We ran RPBE//rev-vdW-DF2 on O2* dissociation to 2 O* on acac/Rh(211) at 1.7 acac/nm² (1.78 nm² cell, acac: acetylacetonate) (remark: not checked against measurements; an adsorbed state may be short-lived) and found that its ΔE of reaction with adsorbates at infinite separation is -2.36 eV.
When the ligand transfer F* + AlCl(CH3)2 → Cl* + AlF(CH3)2, which hands Cl to a top Pb atom (originally bonded to 7 F) on (111)-oriented β-PbF2 surface (1.35 nm² surface cell) is calculated with r2SCAN+rVV10 (remark: not checked against measurements; may include a rearrangement of the surface), the net reaction energy including product desorption, relative to the separated reactants is -0.70 eV.
We ran PBEsol on As randomly substituted for Ir in Ir in Fm-3m (2.9 defects per 100 lattice sites) and found that its N(EF) is 0.91 states/(eV atom).
When an O atom (bonded to 1 In and 3 Zn; 2.37 Å from the defect) at an O vacancy with one H 2.1 Å away (charge -1; as H on metal; the missing O was bonded to 2 In and 2 Zn; the metals nearest to the vacant site are In at 1.4 Å, Zn at 2.2 Å, Zn at 2.6 Å, Zn at 2.7 Å and In at 2.7 Å) in amorphous mixed oxide of indium, gallium and zinc in the atomic proportions 5:1:6 is calculated with r²SCAN (remark: not checked against measurements; a learned potential made the glass; the structure isn't a minimum in HSE06; it may ionize in a larger cell; metals trap two of the electrons, and in HSE06 such forms are almost never as stable as charge +1; without the cell's charged background, about 0.2 eV higher per unit of positive charge; with the core hole its sign may differ), the initial-state O 1s binding energy relative to the average for oxygen in the defect-free film is 0.13 eV and the initial-state ΔBE(O 1s) vs. the same atom without the defect is -0.17 eV.
When CoSi2-on-CoSi2(111) thermal ALD (Si-terminated starting surface, Co2(CO)8 pulse, then SiH4 pulse, then H2 pulse) (doses: 10 Pa for 2 s then 100 Pa for 10 s then 100 Pa for 10 s, with 5 s purges) is calculated with a mean-field microkinetic model on rev-vdW-DF2 (worse than guessing on published processes) (remark: this model missed its lab check; growth from the precursor alone may be false; the model has no sink for the precursor's carbon, so any that stays limits growth; unlimited, CVD-like growth from an endless supply of gas, with solid C favoured), the net per-cycle Co growth at 400 °C is 69 atoms/nm² and the net per-cycle Si growth at 400 °C is 140 atoms/nm².
When the band of the antisymmetric deformation of CH3 bonded to Pt (4 modes per cell) at the reacting site after the step Pt(MeCp)Me3 → Pt(MeCp)Me2* + Me* on Ru(0001) surface with a (2×2) overlayer of O in hcp hollows at 0.25 ML coverage (cell area 1.0 nm²) is calculated with r2SCAN+rVV10 (remark: such values missed their lab check in r2SCAN+rVV10; the product may have lower forms), the ν̃_harm of the band's lowest-wavenumber component is 1431 1/cm and the harmonic frequency ω of the band's highest-frequency mode is 1457 1/cm.
When Mo (bcc) sigma-5 (310)[001] symmetric tilt boundary containing Rh (1 solute atom per 0.78 nm²) is calculated with r²SCAN (remark: only its sign was checked against measurements), the Rice-Wang change in work of separation per solute atom, solute at its most stable site on either fracture surface (negative if embrittling) is -0.66 eV and the solute-induced change in work of separation, with the solute at its most stable site on either fracture surface is -0.13 J m⁻².
We ran HSE06 on nickel incorporated on the lanthanum sublattice (Ni_La) in hexagonal La2O3 in P-3m1 (overall spin moment 2 μB when the defect charge is -1, 1 μB when it is -2, metastable arrangement when it is -2) (remark: it has rearranged away from the named sites; such energies were too low in their lab check) and found that its photon energy of vertical emission on electron capture at charge -1, if radiative is 0.06 eV and its vertical optical ionization energy, electron to the conduction band, initial charge state -2 is 3.07 eV.
When an O atom (bonded to 1 Ga and 2 Zn; 2.09 Å from the defect) at interstitial H (charge -1; as a hydroxyl; nearest metals Ga at 2.3 Å, Zn at 2.4 Å, Zn at 2.6 Å, Zn at 2.7 Å and Zn at 3.0 Å) in amorphous Ga-Zn-O with Ga:Zn = 1:2 is calculated with LAK on r2SCAN geometries (remark: such values missed their lab check; a learned potential made the glass; metals trap two of the electrons, and in HSE06 such forms are almost never as stable as charge +1; includes a lasting rearrangement of the glass), the C_Q(¹⁷O) is -4.25 MHz.
When N on O's site near the interface of amorphous Al2O3 on amorphous InGaZnO4 (0.6 Å into the amorphous InGaZnO4 from interface 2, at a site bonded to 1 Al + 1 Ga + 1 In) is calculated with HSE06 (remark: one site in one model; its depth differs with its charge; this method missed its lab check), the isotropic 14N hyperfine parameter at the most spin-polarized atom in charge state +4 is 38.3 MHz.
We ran r2SCAN ΔSCF on the metal atom (of those within 4 Å) whose 1s level changes most at interstitial H (charge +1) in amorphous In-Zn-O with In:Zn = 1:3 (remark: not checked against measurements; a learned potential made the glass; some sites include a lasting rearrangement of the glass) and found that its In 3d binding energy shift scatter (1σ, 6 sites where the selected atom is In) is 0.24 eV and its Zn 2p binding energy shift scatter (1σ, 25 sites where the selected atom is Zn) is 0.30 eV.
We ran HSE06 on an O vacancy with one H 2.9 Å away (charge 0; as H on metal; the missing O was bonded to 3 Ga; the metals nearest to the vacant site are Ga at 1.4 Å, Ga at 1.8 Å, Ga at 2.6 Å, Ga at 3.4 Å and Ga at 3.5 Å) in amorphous Ga2O3 (a-Ga2O3) (remark: not checked against measurements; a learned potential made the glass) and found that its ΔE vs. the mean of the q+1 and q−1 charge states (state q never stable if ΔE > 0) is 1.21 eV.
When a Zn atom (bonded to 4 O; 3.86 Å from the defect) at an O vacancy (charge +2; the missing O was bonded to 3 Ga; nearest metals Ga at 2.0 Å, Ga at 2.5 Å, Ga at 3.1 Å, Ga at 3.5 Å and Ga at 3.5 Å) in amorphous Ga-Zn-O with Ga:Zn = 2:1 is calculated with r²SCAN (remark: not checked against measurements; a learned potential made the glass; without the cell's charged background, about 0.2 eV higher per unit of positive charge; with the core hole its sign may differ), the initial-state Zn 1s binding energy relative to the average for zinc in the defect-free film is 0.23 eV and the initial-state ΔBE(Zn 1s) vs. the same atom without the defect is -0.04 eV.
We ran r2SCAN+rVV10 on an arsenic interstitial (As_i) in hexagonal BN (remark: the spin is unsure; a lower state may be missing) and found that its unpaired electron count at charge -3 is 0.0.
We ran r²SCAN on N on O's site near the interface of amorphous Al2O3 on amorphous InGaZn4O7 (1.0 Å into the amorphous InGaZn4O7 from interface 1, at a site bonded to 1 Al + 2 Ga + 1 Zn) (remark: one site in one model; a metastable level in HSE06; the glass itself may hold the carrier; includes a wider rearrangement of the stack; the same calculation in HSE06 missed its lab check) and found that its defect level (+3/+2) above EV of a-InGaZn4O7 is 0.16 eV, its defect level (+2/+1) above EV of a-InGaZn4O7 is 0.72 eV, its defect level (+2/0) above EV of a-InGaZn4O7 is 0.37 eV and its defect level (+1/0) above EV of a-InGaZn4O7 is 0.02 eV.
We ran r²SCAN on Nb on Hf's site next to interstitial N in monoclinic HfO2 in P21/c (charge 0, on the O site with 3 Hf at 2.04 to 2.14 Å) (remark: such values missed their lab check, which had only other elements) and found that its initial-state Hf 4f core-level shift ΔEB with respect to the perfect crystal for the atom at 2.5 Å from the defect centre is -0.01 eV, its initial-state Hf 4f core-level shift ΔEB with respect to the perfect crystal for the atom at 3.0 Å from the defect centre is -0.07 eV and its initial-state Hf 4f core-level shift ΔEB with respect to the perfect crystal for the atom at 3.6 Å from the defect centre is 0.14 eV.
We ran r2SCAN+rVV10 on the reaction P-O + HBr → P-Br + H-O of one molecule with one P-O bond in P-doped amorphous SiO2 (PSG) with eight Si atoms for every P atom (simulation cell Si32P4O74) (at the TS of one bond taken as typical, 1.56 Å long, attacked P 4-fold coordinated by O, leaving O attached to 1 P and 1 Si at 127° from the bond) (remark: the glass is a bond-switching model; other bonds change too; the highest of 2 saddles; a higher saddle may lie on the way) and found that its wavenumber of the imaginary mode with the remaining glass immobilised is 165 1/cm, its leaving-group distance d(P–O_lg) at the attacked P is 2.21 angstrom, its distance between the attacked P and the Br of the molecule is 2.21 angstrom, its distance between the Br of the molecule and the transferred H is 3.87 angstrom and its r(leaving O···transferred H) is 1.59 angstrom.
We ran HSE06 on r2SCAN geometries on a Ga atom (bonded to 6 O; 3.39 Å from the defect) at an O vacancy (charge +2; the missing O was bonded to 4 In; nearest metals In at 2.5 Å, In at 2.6 Å, In at 2.7 Å, In at 2.8 Å and Ga at 2.9 Å) in amorphous In-Ga-O with In:Ga = 3:1 (remark: such values missed their lab check; a learned potential made the glass) and found that its ⁷¹Ga C_Q is 12.6 MHz.
When a magnesium interstitial (Mg_i) in Si (charge +1, spin 1/2, about Td symmetry, nucleus: Si with 4 Si at 2.35 to 2.36 Å, 7.09 Å from the atom with the most spin, mean of 12 alike) is calculated with PBEsol on HSE06 geometries (remark: probably depends on the cell's size; sensitive to the k-mesh), the integrated spin magnetization in the atom's Voronoi volume is 0.005 electrons.
When a single N-for-O substitution in an amorphous InGaZnO4 model obtained by cooling at 270 K ps⁻¹ (fourfold oxygen site, bonds of 1.87 and 1.92 Å to Ga, 2.18 Å to In and 2.22 Å to Zn before defect formation) is calculated with r²SCAN (remark: a learned potential made the glass; not checked against measurements, and a related check on crystals missed; the RPA puts such levels lower in energy; one site in one model; may include the glass's own relaxation; includes a lasting rearrangement of the glass), the (+1/-1) level's depth below the conduction band minimum is 0.56 eV.
We ran transition-state theory on PBEsol with r2SCAN+rVV10's prefactor on a Na adatom on Au(100) (remark: the same calculation in r2SCAN+rVV10 missed its lab check on barriers) and found that its k_hop per path along the easiest direction (T = 25 °C) is 1.6e+09 s⁻¹, its k_hop per path along the easiest direction (T = 100 °C) is 7e+09 s⁻¹, its k_hop per path along the easiest direction (T = 250 °C) is 3.8e+10 s⁻¹ and its k_hop per path along the easiest direction (T = 400 °C) is 9.8e+10 s⁻¹.
When monoclinic (P21/c) Hf0.5Zr0.5O2 with Y on 12.5% of the cation sites and compensating vacancies on 3.12% of the O sites (clamped to the polar phase's (001) plane at +2% biaxial strain, in its own lowest orientation, one quasi-random Hf14Zr14Y4O62 cell) is calculated with PBEsol (remark: not checked against measurements), the relative energy (polar Pca2_1 film = 0) is -58.8 meV per formula unit.
We ran PBEsol at r2SCAN's lattice on the iron-boron pair (Fe_Ga–B_Ga) in GaN (charge 0, C1 symmetry, local vibrational mode: the 3rd highest of 7) (remark: may lie within the host's longitudinal optical band) and found that its wave number within the harmonic approximation is 737 1/cm.
When a Ge vacancy near the interface of SiO2 on relaxed Si0.25Ge0.75(001) (3.3 Å into the Si0.25Ge0.75 from interface 2, at a site bonded to 3 Ge + 1 Si) is calculated with TASK (remark: one site in one model; a nearby site is lower; a lower state of another sort isn't counted; the same calculation in HSE06 missed its lab check), the U_eff (q = 0) is 0.38 eV, the U_eff (q = -1) is 0.63 eV and the U_eff (q = -2) is 0.49 eV.
We ran r2SCAN + harmonic transition-state theory on an N vacancy near the Si3N4/Al0.25Ga0.75N interface, polar faces of Al0.25Ga0.75N (5.8 Å into the Al0.25Ga0.75N from interface 2, the N face, (000-1), of Al0.25Ga0.75N against Si3N4, total charge +2, reaction: H in the N vacancy → the vacancy + H on a nearby anion) (remark: one path at one site in one model; the products have a lower arrangement; only H's modes are counted; no tunnelling; not checked against measurements) and found that its KIE (kH/kD) of the reverse reaction at 125 °C is 4.0 and its KIE (kH/kD) of the reverse reaction at 400 °C is 2.4.
We ran ωB97M-V//ωB97X-D3(BJ) on gaseous YEt2(OH) (name: diethyl(hydroxo)yttrium) (remark: not checked against measurements) and found that its first vertical ionization energy is 7.86 eV, its IE_ad (rearranged cation structure) is 7.05 eV, its adiabatic electron affinity (AEA) for forming the rearranged anion is 0.31 eV and its anion vertical detachment energy (after anion rearrangement) is 0.65 eV.
When [TiO(OH)4]²⁻(aq) + C4H6O5(aq) ⇌ [Ti(C4H3O5)(OH)3]²⁻(aq) + 2 H2O (ligand, in any protonation state: L-malate) is calculated with ωB97M-V/SMD//B3LYP-D4 with no outer waters (remark: not checked against measurements, and ωB97M-V/SMD's mean absolute error on binding constants is 9.3 log units), the log K value for the reaction at 25 °C is 24.9 and the ΔG° of reaction at 25 °C is -142.2 kJ mol⁻¹.
We ran PBE0-D3(BJ) on r2SCAN+rVV10 geometries on one N2 molecule in non-crystalline Y2O3 (at one cell's bottleneck, in a ring of 4 Y and 4 O atoms, centred 1.6 Å from the nearest atom of the undisturbed glass, closest contact N to O 2.19 Å) (remark: not checked against measurements; a learned potential made the glass; bonds of the glass change; the gas is partly an ion, which semilocal DFT favours; a lower path may be missing) and found that its activation energy of permeability (peak of the lowest-barrier path across the glass, gas-phase reference) is 3.44 eV and its activation energy for diffusion, from the most stable site to the top of the easiest path through the glass is 2.40 eV.
When the lanthanum-carbon pair (La_Al–C_Al) in α-Al2O3 in R-3c (charge -2, spin 1/2, about C1 symmetry, nucleus: O with 1 C at 1.41 Å, 2 Al at 1.87 to 1.91 Å and 1 La at 2.19 Å, 1.41 Å from the atom with the most spin) is calculated with DD-PBE0 on HSE06 geometries, the ¹⁷O isotropic hyperfine coupling constant is -11.1 MHz, the anisotropic part b of the ¹⁷O hyperfine interaction (A∥ = a_iso + 2b) is -9.88 MHz, the e²qQ/h for ¹⁷O is -7.38 MHz and the integrated spin magnetization in the atom's Voronoi volume is 0.056 electrons.
We ran r²SCAN on the vacancy-zinc pair (V_Al–Zn_Al) in AlN (N↑ − N↓ equivalent to 3 μB at q = +1 and 2 μB at q = 0) (remark: the same atoms are lower as another defect; the spin is unsure; may be a broken-symmetry spin state) and found that its configuration-coordinate difference ΔQ between the q = +1 and q = 0 equilibrium geometries is 1.06 amu^½ Å and its maximum atomic displacement between charge states +1 and 0 is 0.09 angstrom.
When the surface step Al(C2H5)2* + CuI* → Al(C2H5)2I* + Cu* on the Al/Cu-terminated (001) surface of η2-CuAl, indexed with b < c < a is calculated with r2SCAN+rVV10//rev-vdW-DF2 (remark: the same calculation in rev-vdW-DF2 missed its lab check), the barrier height from the separately adsorbed reactants is 0.88 eV.
When the reaction AlH2(EtCp)* → AlH2* + (EtCp)* on Al-terminated NiAl(100) is calculated with optB88-vdW//rev-vdW-DF2 (remark: this method puts whole depositions too far uphill; an adsorbate's ring lies on the surface, and has nearly left its metal), the ΔE of reaction with adsorbates at infinite separation is -0.56 eV.